Calculated properties

crystal	symmetry	case	theory	result
BaAg2CuF8	I-4	at a pressure of 10 GPa	PBEsol	calculated band-gap energy 0.00 eV
TaCo4Al5	P4/mmm	-	vdW-DF2	V/N 13.1 Å³/atom